DFT results

Formula & Case & Method & Remark & Segregation energy from substitutional solution in the Al3Sc bulk (negative when the solute is bound) [eV] \\
\hline
substitutional P (for Sc) at the Al3Sc(111)/Si-terminated cubic SiC(111) (3C) coincidence interface & solute at the most open of the Sc sites, 1.16 nm² of interface per solute, matching 4:13 surface unit cells, rotated 13.9°, SiC at 4.1% and 4.1% strain & r²SCAN & not checked against measurements; an idealized interface, with no sites tried inside the SiC; the solute relaxes over 1 Å off that site & -1.39 \\